Compound  Symmetry  System  Method  d_min(Sr–O), q = 0 [Å]  off-centre displacement of the Sr atom at charge 0 [Å]  d_min(Sr–O), q = -2 [Å]  off-centre displacement of the Sr atom at charge -2 [Å]
orthorhombic perovskite ZrPbO3  Pbam, orthorhombic  Sr-for-Zr substitution  r2SCAN  2.34  0.25  2.31  0.17